formula, symmetry, theory, result, measured
monoclinic strontium nickel molybdate (Sr₂NiMoO₆), "P2₁/c, No. 14", r²SCAN+U shifted to the HSE06 gap, long-wavelength index of refraction 2.26; electronic contribution to the dielectric constant 5.11; 589 nm refractive index 2.37; birefringence Δn at long wavelengths 0.009; birefringence Δn at 589 nm 0.009; reciprocal dispersive power 15, -
monoclinic PbMgI₄, "C2/m, No. 12", r²SCAN shifted to the HSE06 gap + SOC, long-wavelength index of refraction 2.34; electronic contribution to the dielectric constant 5.47; 589 nm refractive index 2.55; birefringence Δn at long wavelengths 0.154; birefringence Δn at 589 nm 0.209; direct optical absorption onset E_onset at 1 μm⁻¹ 2.72 eV, -
RbCoFe2Br8, P1, r²SCAN+U+rVV10 shifted to the HSE06 gap, long-wavelength index of refraction 1.96; electronic contribution to the dielectric constant 3.85; 589 nm refractive index 2.09; birefringence Δn at long wavelengths 0.035; birefringence Δn at 589 nm 0.065; direct optical absorption onset E_onset at 1 μm⁻¹ 1.68 eV, -
triclinic OsTe₂Cl₁₂, "P1̄, No. 2", r²SCAN+rVV10 shifted to the HSE06 gap, long-wavelength index of refraction 2.19; electronic contribution to the dielectric constant 4.78; 589 nm refractive index 2.33; birefringence Δn at long wavelengths 0.154; birefringence Δn at 589 nm 0.259; direct optical absorption onset E_onset at 1 μm⁻¹ 1.42 eV, -
monoclinic Ca₂VN₃, "C2/c, No. 15", r²SCAN shifted to the HSE06 gap, long-wavelength index of refraction 2.51; electronic contribution to the dielectric constant 6.30; 589 nm refractive index 2.71; birefringence Δn at long wavelengths 0.069; birefringence Δn at 589 nm 0.098; reciprocal dispersive power 7.8, -
CuGaCr4S8, F-43m, r²SCAN shifted to the HSE06 gap, long-wavelength index of refraction 2.98; electronic contribution to the dielectric constant 8.88; 589 nm refractive index 3.56; direct optical absorption onset E_onset at 1 μm⁻¹ 1.78 eV; calculated absorption edge offset above E_g 0.15 eV; direct optical absorption onset E_onset at 10 μm⁻¹ 2.45 eV, -
Fr3PuF7, Cm, r²SCAN shifted to the HSE06 gap, long-wavelength index of refraction 1.52; electronic contribution to the dielectric constant 2.32; 589 nm refractive index 1.53; birefringence Δn at long wavelengths 0.018; birefringence Δn at 589 nm 0.020; reciprocal dispersive power 72, -
tetragonal Li₃CuO₃, "P4₂/mnm, No. 136", r²SCAN shifted to the HSE06 gap, long-wavelength index of refraction 2.10; electronic contribution to the dielectric constant 4.40; 589 nm refractive index 2.26; birefringence Δn at long wavelengths 0.591; birefringence Δn at 589 nm 0.762; reciprocal dispersive power 7.5, -
monoclinic LiYbW₂O₈, "P2/c, No. 13", r²SCAN shifted to the HSE06 gap, long-wavelength index of refraction 1.94; electronic contribution to the dielectric constant 3.76; 589 nm refractive index 1.96; birefringence Δn at long wavelengths 0.084; birefringence Δn at 589 nm 0.089; reciprocal dispersive power 54, -
RbNaIrBr6, P312, r²SCAN+rVV10 shifted to the HSE06 gap, long-wavelength index of refraction 2.07; electronic contribution to the dielectric constant 4.29; 589 nm refractive index 1.82; birefringence Δn at long wavelengths 0.138; birefringence Δn at 589 nm 0.446; direct optical absorption onset E_onset at 1 μm⁻¹ 1.24 eV, -
monoclinic Cs₃VO₃S, "P2₁/m, No. 11", r²SCAN+rVV10 shifted to the HSE06 gap, long-wavelength index of refraction 1.88; electronic contribution to the dielectric constant 3.52; 589 nm refractive index 1.93; birefringence Δn at long wavelengths 0.059; birefringence Δn at 589 nm 0.085; reciprocal dispersive power 24, -
orthorhombic CsBa₂NpO₅, "Immm, No. 71", r²SCAN shifted to the HSE06 gap, long-wavelength index of refraction 1.90; electronic contribution to the dielectric constant 3.62; 589 nm refractive index 1.94; birefringence Δn at long wavelengths 0.089; birefringence Δn at 589 nm 0.093; reciprocal dispersive power 34, -
rhombohedral MgFeTi(PO₄)₃, "R3c, No. 161", r²SCAN+U shifted to the HSE06 gap, long-wavelength index of refraction 1.78; electronic contribution to the dielectric constant 3.17; 589 nm refractive index 1.82; birefringence Δn at long wavelengths 0.003; birefringence Δn at 589 nm 0.009; reciprocal dispersive power 25, -
triclinic C₁₃H₈AgF₃N₄O₃S₂, "P1̄, No. 2", r²SCAN+rVV10 shifted to the HSE06 gap, long-wavelength index of refraction 1.84; electronic contribution to the dielectric constant 3.39; 589 nm refractive index 1.91; birefringence Δn at long wavelengths 0.484; birefringence Δn at 589 nm 0.583; reciprocal dispersive power 13, -
Sr2YCo2GaO7, Ima2, r²SCAN+U shifted to the HSE06 gap, long-wavelength index of refraction 1.96; electronic contribution to the dielectric constant 3.86; 589 nm refractive index 2.02; birefringence Δn at long wavelengths 0.015; birefringence Δn at 589 nm 0.024; reciprocal dispersive power 24, -
AgIrF6, C2/m, r²SCAN shifted to the HSE06 gap, long-wavelength index of refraction 2.17; electronic contribution to the dielectric constant 4.72; birefringence Δn at long wavelengths 0.340; birefringence Δn at 589 nm 1.795; direct optical absorption onset E_onset at 1 μm⁻¹ 1.51 eV; calculated absorption edge offset above E_g 0.05 eV, -
orthorhombic CsK₂IrO₂, "Pnnm, No. 58", r²SCAN+rVV10 shifted to the HSE06 gap, long-wavelength index of refraction 2.01; electronic contribution to the dielectric constant 4.04; 589 nm refractive index 2.13; birefringence Δn at long wavelengths 0.032; birefringence Δn at 589 nm 0.066; direct optical absorption onset E_onset at 1 μm⁻¹ 2.58 eV, -
monoclinic C₁₂H₁₆CdK₂N₁₂O₁₆, "C2/m, No. 12", r²SCAN+rVV10 shifted to the HSE06 gap, long-wavelength index of refraction 1.67; electronic contribution to the dielectric constant 2.81; 589 nm refractive index 1.70; birefringence Δn at long wavelengths 0.329; birefringence Δn at 589 nm 0.352; reciprocal dispersive power 43, -
trigonal ordered Cs₁.₅K₀.₅CoBr₄, "P3̄m1, No. 164", r²SCAN+U+rVV10 shifted to the HSE06 gap, long-wavelength index of refraction 1.69; electronic contribution to the dielectric constant 2.84; 589 nm refractive index 1.71; birefringence Δn at long wavelengths 0.039; birefringence Δn at 589 nm 0.044; reciprocal dispersive power 33, -
orthorhombic CuNiPt₂O₆, "Cmmm, No. 65", r²SCAN+U shifted to the HSE06 gap, long-wavelength index of refraction 2.65; electronic contribution to the dielectric constant 7.01; 589 nm refractive index 2.81; birefringence Δn at long wavelengths 0.133; birefringence Δn at 589 nm 0.172; direct optical absorption onset E_onset at 1 μm⁻¹ 2.95 eV, -
CsK2TeF, P4/mmm, r²SCAN+rVV10 shifted to the HSE06 gap, long-wavelength index of refraction 1.93; electronic contribution to the dielectric constant 3.73; 589 nm refractive index 2.04; birefringence Δn at long wavelengths 0.021; birefringence Δn at 589 nm 0.037; reciprocal dispersive power 11, -
K2TlLaBr6, R3, r²SCAN+rVV10 shifted to the HSE06 gap, long-wavelength index of refraction 1.75; electronic contribution to the dielectric constant 3.07; 589 nm refractive index 1.79; birefringence Δn at long wavelengths 0.016; birefringence Δn at 589 nm 0.017; reciprocal dispersive power 27, -
rhombohedral Sr₃Bi₂Se₆, "R3̄m, No. 166", r²SCAN shifted to the HSE06 gap + SOC, long-wavelength index of refraction 3.15; electronic contribution to the dielectric constant 9.93; 589 nm refractive index 3.47; birefringence Δn at long wavelengths 0.349; birefringence Δn at 589 nm 0.170; direct optical absorption onset E_onset at 1 μm⁻¹ 0.70 eV, -
monoclinic YbReN₃, "C2/c, No. 15", r²SCAN shifted to the HSE06 gap, long-wavelength index of refraction 4.32; electronic contribution to the dielectric constant 18.7; 589 nm refractive index 2.31; birefringence Δn at long wavelengths 0.185; birefringence Δn at 589 nm 0.672; direct optical absorption onset E_onset at 1 μm⁻¹ 0.81 eV, -
KZrSnF7, Pmna, r²SCAN shifted to the HSE06 gap, long-wavelength index of refraction 1.62; electronic contribution to the dielectric constant 2.62; 589 nm refractive index 1.64; birefringence Δn at long wavelengths 0.018; birefringence Δn at 589 nm 0.020; reciprocal dispersive power 39, -
triclinic Sr₂HIO₆, "P1, No. 1", r²SCAN shifted to the HSE06 gap, long-wavelength index of refraction 1.80; electronic contribution to the dielectric constant 3.22; 589 nm refractive index 1.82; birefringence Δn at long wavelengths 0.041; birefringence Δn at 589 nm 0.044; reciprocal dispersive power 47, -
orthorhombic sulfur tetrabromide (SBr₄), "Ama2, No. 40", r²SCAN+rVV10 shifted to the HSE06 gap, long-wavelength index of refraction 2.56; electronic contribution to the dielectric constant 6.55; 589 nm refractive index 2.92; birefringence Δn at long wavelengths 0.631; birefringence Δn at 589 nm 0.882; reciprocal dispersive power 4.6, -
Sr2LaPaBi4, P2/m, r²SCAN+rVV10 shifted to the HSE06 gap, long-wavelength index of refraction 4.11; electronic contribution to the dielectric constant 16.9; 589 nm refractive index 3.35; birefringence Δn at long wavelengths 0.418; birefringence Δn at 589 nm 0.337; direct optical absorption onset E_onset at 1 μm⁻¹ 0.56 eV, -
orthorhombic ordered Ba₀.₂₅Sr₀.₅Ca₀.₂₅Cl₂, "Pmmm, No. 47", r²SCAN+rVV10 shifted to the HSE06 gap, long-wavelength index of refraction 1.71; electronic contribution to the dielectric constant 2.91; 589 nm refractive index 1.73; birefringence Δn at long wavelengths 0.002; birefringence Δn at 589 nm 0.002; reciprocal dispersive power 49, -
monoclinic C₅H₁₁NO, "P2₁/c, No. 14", r²SCAN+rVV10 shifted to the HSE06 gap, long-wavelength index of refraction 1.56; electronic contribution to the dielectric constant 2.44; 589 nm refractive index 1.57; birefringence Δn at long wavelengths 0.093; birefringence Δn at 589 nm 0.099; reciprocal dispersive power 64, -
tetragonal lead(II) tellurite (PbTeO₃), "P4₁, No. 76", r²SCAN shifted to the HSE06 gap, long-wavelength index of refraction 2.20; electronic contribution to the dielectric constant 4.84; 589 nm refractive index 2.29; birefringence Δn at long wavelengths 0.039; birefringence Δn at 589 nm 0.047; reciprocal dispersive power 18, "PbTeO3 (plumbotellurite, α, orthorhombic): refractive index = 2.23 (at 589 nm)"
trigonal ordered NaNbSe₁.₅S₀.₅, "P3m1, No. 156", r²SCAN shifted to the HSE06 gap, long-wavelength index of refraction 3.35; electronic contribution to the dielectric constant 11.2; 589 nm refractive index 3.99; birefringence Δn at long wavelengths 0.847; birefringence Δn at 589 nm 1.290; direct optical absorption onset E_onset at 1 μm⁻¹ 1.50 eV, -